At the harmonic transition-state theory on optB88-vdW//rev-vdW-DF2 level, scission of surface-bound CHCHCHC into surface-bound CHCHC and CH on Ru(10$\bar{1}$1) (remark: the same calculation in rev-vdW-DF2 missed its lab check on barriers) shows a log10 of the forward rate constant in s⁻¹ at 200 °C of 4.9, a log10 of the forward rate constant in s⁻¹ at 300 °C of 6.4, a log10 of the forward rate constant in s⁻¹ at 400 °C of 7.4 and a log10 k$_b$ (s⁻¹ per site, unit coverages) at 300 °C of 1.8.
According to harmonic transition-state theory on RPBE//rev-vdW-DF2, the surface reaction Al(CH$_3$)$_2$F_ads → Al(CH$_3$)$_2$_ads + F_ads on single-crystal Mo(111) has a log10 of the forward rate constant in s⁻¹ at 200 °C of 6.2, a log10 of the forward rate constant in s⁻¹ at 300 °C of 7.4, a log10 of the forward rate constant in s⁻¹ at 400 °C of 8.2, a log10 k$_b$ (s⁻¹ per site, unit coverages) at 300 °C of 10.1 and a common logarithm of the reaction probability per molecule striking the surface from the gas at 300 °C of 0.0.